CuInSeS (C2), P1 order with 50% unlike pairs | HSE06 hybrid DFT (remark: doubtful: it includes the strain energy of another functional's geometry) | relative energy E_rel (reference: Cc ordering): 76.35 meV atom⁻¹
Co₂Ga₃ (P3̄m1), +1% uniaxial strain along [0001] | DFT (PBEsol) | volume per atom: 13.5 Å³/atom
W₃Si₂ (P4/mbm), +1% biaxial strain in the (001) plane | r2SCAN meta-GGA | lattice strain perpendicular to the (001) planes: -1.174 %
LaAu₄Ge₃ (P4/mmm) | HSE06 hybrid DFT | heat of formation: -0.38 eV atom⁻¹
ScSeTe (P1̄) | DFT-LDA | volume per atom: 24.8 Å³/atom
In₃B₂As₅ (Imm2), -1.5% biaxial strain in the (100) plane | r2SCAN meta-GGA | volume per atom: 21.2 Å³/atom
Lu2Pt2In (P4/mbm) | SevenNet-0 (machine-learned potential) | volume per atom: 21.3 Å³/atom
C12H12N2Se2 (P-1), at 3 GPa | DFT-LDA | calculated lowest direct band-gap energy E_dir: 1.402 eV